[r²SCAN] ZnSe:N (F-43m, N_N = 6.9×10²⁰ cm⁻³, 3.12% of Se sites), periodically repeated neutral dopants, lattice constants fixed at the undoped r2SCAN values (remark: not checked against measurements): mean linear eigenstrain of the cell = -0.667 %, doping-induced linear strain coefficient β (ε = βN) = -9.70 Å³, calculated change in Eg due only to the lattice strain from the dopants = 0.086 eV
[r²SCAN] AlN (hexagonal, P63mc) with 2.78% Ge occupancy on the Al site (1.3×10²¹ cm⁻³), periodically repeated neutral dopants, lattice constants fixed at the undoped r2SCAN values (remark: not checked against measurements): mean linear eigenstrain of the cell = 0.275 %, lattice strain parallel to c on releasing the cell constraint = 0.569 %, strain normal to the c axis if the cell were allowed to relax = 0.128 %, doping-induced linear strain coefficient β (ε = βN) = 2.06 Å³, calculated change in Eg due only to the lattice strain from the dopants = -0.052 eV